Simulation summary

At the PET-OMat-S (machine-learned potential) level, Ga2HgSe2Te2 (C2, #5) shows a lowest ω_opt(Γ) (< 0 if imaginary) of 38.34 1/cm.
According to PBEsol, NiCoIr2 (C2/m, #12) (uniaxial strain ε = -0.75% along [100]) has a lowest ω_opt(Γ) (< 0 if imaginary) of 120.0 1/cm.